Calculated properties

atomic H adsorbed on Al-terminated θ-CuAl2(001) precovered with 4.1 CH3 per nm², periodic surface cell of 1.46 square nanometres; rev-vdW-DF2 (remark: the surface itself rearranges); shortest H-Al distance (adsorbate H, surface Al) 1.65 Å